Simulation summary

AgTmS2 (#166), with the lattice vectors of KTmS2 | PBEsol | magnetization M: 0.48 μ_B/atom